Simulation summary

gas-phase reaction Rh(CH2CHCH2)3 + CH3CH2OH → Rh(CH2CHCH2)2(CH3CH2O) + CH3CHCH2 by ωB97M-V//ωB97X-D3(BJ) (remark: this method missed its lab check on transition metals' reaction enthalpies) => reaction enthalpy at 298 K 60.9 kJ/mol, Gibbs energy of reaction at 100 °C and 1 bar 54.8 kJ/mol, Gibbs energy of reaction at 200 °C and 1 bar 53.8 kJ/mol, Gibbs energy of reaction at 300 °C and 1 bar 52.9 kJ/mol, Gibbs energy of reaction at 400 °C and 1 bar 52.2 kJ/mol
amorphous indium-zinc oxide (1:2 In:Zn), O atom (bonded to 1 In and 3 Zn; 3.41 Å from the defect) at an O vacancy (charge +2; the missing O was bonded to 2 In and 2 Zn; nearest metals Zn at 2.2 Å, In at 2.5 Å, In at 2.6 Å, Zn at 2.7 Å and Zn at 3.1 Å) by r2SCAN meta-GGA (remark: not checked against measurements; a learned potential made the glass; without the cell's charged background, about 0.2 eV higher per unit of positive charge; with the core hole its sign may differ) => initial-state O 1s binding-energy shift (relative to its element's mean in the defect-free film) 0.17 eV, initial-state O 1s binding-energy shift (relative to the same atom without the defect) 0.24 eV
Mg on the Ni site at the (011) twin boundary in MnP-type NiSi, solute coverage of one atom per 0.66 nm² by RPBE (remark: not checked against measurements) => segregation energy from a substitutional site in bulk NiSi (negative if bound) (most stable site) -0.72 eV
HfO2 (Pca21), F on O's site next to Mg on Hf's site, charge 0, spin 1/2, on the O site with 3 Hf at a mean 2.10 Å, about C1 symmetry, nucleus: O with 3 Hf at 2.02 to 2.21 Å, 2.6 Å from the atom with the most spin by HSE06 hybrid DFT (remark: this charge is never the stable one; the electron may be partly the host's own) => isotropic ¹⁷O hyperfine coupling a -12.6 MHz, axial ¹⁷O hyperfine coupling b (A∥ = a + 2b) -11.4 MHz, quadrupole coupling eQVzz/h of ¹⁷O 1.90 MHz, field-gradient asymmetry η 0.57, net spin on the atom (in its Voronoi cell) 0.064 electrons, net s spin on the atom (in its PAW sphere) 0.002 electrons